With r2SCAN+rVV10, we obtain for Hg₂InBr [Cmcm] a nearest neighbours (In–Br) of 3.01 Å and a nearest neighbours (Hg–Hg) of 3.14 Å.